BaSrRuO$_{4}$ (I4mm) by DFT (PBEsol) → energy of formation -2.14 eV per atom
ordered Hf$_{0.25}$Ti$_{0.75}$Si$_{0.75}$Ge$_{0.25}$ (Pm) by DFT (r2SCAN) → density of states within about 0.2 eV of the Fermi level 0.267 states/eV per atom
ordered Ge$_{0.875}$Si$_{0.125}$ (C2/m), (001) plane strained biaxially by +0.5% by HSE06@PBE → calculated band gap 0.75 eV
RbCdSb (P4/nmm), +2.4% biaxial strain in the (001) plane, other dimensions held by DFT (r2SCAN) (remark: doubtful) → energy relative to the unstrained cell 6.149 meV/atom